Simulation summary

GGA-PBEsol predicts that BaCaPd₂Si₂ (Pmm2) has a DOS near EF (about ±0.2 eV) of 0.779 states/eV per atom.

PW91 predicts that SiC (P6₃/mmc) has a DOS near EF (about ±0.2 eV) of 0.111 states/eV per atom.

r²SCAN predicts that TaCoNiAl (P4mm) has a DOS near EF (about ±0.2 eV) of 0.641 states/eV per atom and a mean magnitude of the group velocity on the Fermi surface of 3.720 10⁵ m/s.

revPBE predicts that CdMnO₂ (R-3m) (+1.5% isotropic strain within the (0001) plane) (remark: not the ground state; doubtful) has a DOS near EF (about ±0.2 eV) of 0.139 states/eV per atom and a spin polarisation near the Fermi level of 85.12 %.

SCAN predicts that MnFe₂Co (Cmmm) ((100) biaxial strain, ε∥ = +4.5%, ε⊥ = 0) has a DOS near EF (about ±0.2 eV) of 0.793 states/eV per atom, a mean magnitude of the group velocity on the Fermi surface of 3.476 10⁵ m/s, a spin polarisation near the Fermi level of -42.70 % and a maximum spin magnetic moment on a single atom of 3.077 μB.

GGA-PBE predicts that TaNbC (P2/m) has a DOS near EF (about ±0.2 eV) of 0.301 states/eV per atom.

GGA-PBEsol gives Si₂GeSn (P3m1) (-3% isotropic strain within the (0001) plane) a DOS near EF (about ±0.2 eV) of 0.283 states/eV per atom, an E_strained − E_unstrained of 17.13 meV/atom and a ⟨σ∥⟩ (tension positive) of -3.699 GPa.

r²SCAN predicts that W₃Ta₃PtAg (Pmmm) (-0.75% isotropic strain within the (001) plane) has a DOS near EF (about ±0.2 eV) of 0.741 states/eV per atom, an E_strained − E_unstrained of 2.133 meV/atom and a ⟨σ∥⟩ (tension positive) of -2.750 GPa.

LDA predicts that Fe₂CoPd (P4/mmm) has a DOS near EF (about ±0.2 eV) of 0.860 states/eV per atom, a mean magnitude of the group velocity on the Fermi surface of 2.881 10⁵ m/s, a spin polarisation near the Fermi level of -62.08 % and a maximum spin magnetic moment on a single atom of 2.754 μB.

GGA-PBEsol gives WMoRu2Co4 (Amm2) (+3% biaxial strain in the (001) plane, other dimensions held) a DOS near EF (about ±0.2 eV) of 0.900 states/eV per atom, an E_strained − E_unstrained of 46.40 meV/atom and a ⟨σ∥⟩ (tension positive) of 19.28 GPa.

LAK gives Ir₂PtNiGe₄ (Pm) a DOS near EF (about ±0.2 eV) of 0.165 states/eV per atom.

revPBE gives KGeAsCl₂ (P-6m2) (under 1.5 GPa pressure) a DOS near EF (about ±0.2 eV) of 1.184 states/eV per atom.